Simulation summary

## C7H7N5O3 in #2
r2SCAN+rVV10 results
computed Eg: 3.3 eV

## C10H11NO4 in P-1
HSE06 hybrid DFT results
computed Eg: 3.8 eV

## CoAsO4 in I41md
HSE06 hybrid DFT results
computed Eg: 3.3 eV

## Cu4Au5In in #123
r2SCAN meta-GGA results
computed Eg: 0.0 eV